We ran r2SCAN on Ba2CuAu6Bi (C2/m) and found that its states at Fermi level with spin-orbit coupling is 0.33 per eV per atom.
When Cs3YTh2S6 (C2/m) is calculated with r2SCAN+rVV10, the states at Fermi level with spin-orbit coupling is 0.49 per eV per atom.
We ran r2SCAN on Ca₃PtSn₃ (C2/m) and found that its states at Fermi level with spin-orbit coupling is 0.28 per eV per atom.
We ran r2SCAN on Rh2GeSb (P21/m) and found that its states at Fermi level with spin-orbit coupling is 0.17 per eV per atom.
When Ba2GaSnAs (P21/m) is calculated with r2SCAN+rVV10, the states at Fermi level with spin-orbit coupling is 0.03 per eV per atom.
We ran r2SCAN on HfTi₄Ta₃N₈ (R3̄m) and found that its states at Fermi level with spin-orbit coupling is 0.44 per eV per atom and its cohesive energy with spin-orbit coupling is 6.93 eV/atom.
When LaNiRhSnP (P4/nmm) is calculated with r2SCAN, the states at Fermi level with spin-orbit coupling is 0.59 per eV per atom.
We ran r2SCAN on LaPtGe (P6̄m2) and found that its states at Fermi level with spin-orbit coupling is 0.68 per eV per atom.
We ran r2SCAN on BaAu₆Sb₄ (P6̄) and found that its states at Fermi level with spin-orbit coupling is 0.36 per eV per atom.
When Pt₄AuP (C2/c) is calculated with r2SCAN, the states at Fermi level with spin-orbit coupling is 0.44 per eV per atom.
We ran r2SCAN on Mn2PtN (Pmmn) and found that its states at Fermi level with spin-orbit coupling is 0.31 per eV per atom and its cohesive energy with spin-orbit coupling is 4.65 eV/atom.
We ran r2SCAN on BaAu₃P (Cmcm) and found that its states at Fermi level with spin-orbit coupling is 0.40 per eV per atom.
When Tl₃Co₂Br₈ (P1̄) is calculated with r2SCAN+U+rVV10, the states at Fermi level with spin-orbit coupling is 0.39 per eV per atom.
We ran r2SCAN on La₁₂Ir₆Sn (Im3̄) and found that its states at Fermi level with spin-orbit coupling is 0.53 per eV per atom.
When Sc₁₁Os₄ (Fm3̄m) is calculated with r2SCAN, the states at Fermi level with spin-orbit coupling is 0.57 per eV per atom and the cohesive energy with spin-orbit coupling is 5.41 eV/atom.
We ran r2SCAN on TaCu (Pmmn) and found that its states at Fermi level with spin-orbit coupling is 0.45 per eV per atom and its cohesive energy with spin-orbit coupling is 5.62 eV/atom.
We ran r2SCAN on TaPdP₂ (Pnma) and found that its states at Fermi level with spin-orbit coupling is 0.26 per eV per atom.
We ran r2SCAN on WMnCo₂ (Fm3̄m) and found that its states at Fermi level with spin-orbit coupling is 0.27 per eV per atom and its cohesive energy with spin-orbit coupling is 5.08 eV/atom.
We ran r2SCAN on NiPtAu (I4mm) and found that its states at Fermi level with spin-orbit coupling is 0.84 per eV per atom.
When La2PtIn8 (P4/mmm) is calculated with r2SCAN, the states at Fermi level with spin-orbit coupling is 0.37 per eV per atom.
When W₂Ru₅Ir (Amm2) is calculated with r2SCAN, the states at Fermi level with spin-orbit coupling is 0.74 per eV per atom and the cohesive energy with spin-orbit coupling is 6.65 eV/atom.
When HfTiZnIn (P4mm) is calculated with r2SCAN, the states at Fermi level with spin-orbit coupling is 0.50 per eV per atom.
When Ca₂Au₂Sn (P4/mbm) is calculated with r2SCAN, the states at Fermi level with spin-orbit coupling is 0.37 per eV per atom.
We ran r2SCAN+rVV10 on Th₅GeSe₄ (Immm) and found that its states at Fermi level with spin-orbit coupling is 0.63 per eV per atom.
When Ti₆Nb₅Au (Immm) is calculated with r2SCAN, the states at Fermi level with spin-orbit coupling is 1.38 per eV per atom.
When La₂IrCuGe₄ (Amm2) is calculated with r2SCAN, the states at Fermi level with spin-orbit coupling is 0.33 per eV per atom.
We ran r2SCAN on Pt5ZnAl2 (Cmmm) and found that its states at Fermi level with spin-orbit coupling is 0.16 per eV per atom and its cohesive energy with spin-orbit coupling is 5.10 eV/atom.
When Rh₅Ir₂Pt (I4/mmm) is calculated with r2SCAN, the states at Fermi level with spin-orbit coupling is 1.12 per eV per atom and the cohesive energy with spin-orbit coupling is 5.57 eV/atom.
When AuSbTe4 (C2/m) is calculated with r2SCAN+rVV10, the states at Fermi level with spin-orbit coupling is 0.31 per eV per atom.
We ran r2SCAN on Ra₂PbSbO₆ (Fm3̄m) and found that its states at Fermi level with spin-orbit coupling is 0.11 per eV per atom.
When Y4SbPTe2 (P2/m) is calculated with r2SCAN+rVV10, the states at Fermi level with spin-orbit coupling is 0.40 per eV per atom.
When Mg₆InBi₅ (P1̄) is calculated with r2SCAN+rVV10, the states at Fermi level with spin-orbit coupling is 0.32 per eV per atom.